Crystal & Case & Functional & Remark & Ru 3d5/2 CLS relative to the substrate component [eV] \\
\hline
bare RuAl(110) & surface Ru atom (bonded to H, 6 Al and 4 Ru, and to C of the adsorbate; 0.1 Å above the adsorbate-free surface's top heavy atom) beside reacted SiMe3F (split into C2H6FSi (on Ru) and CH3 (on Ru)), coverage 1.00 per nm² & PBEsol ΔSCF on r2SCAN+rVV10 geometries & its lab check passed, but had no case like this; other products may be lower & 0.17 \\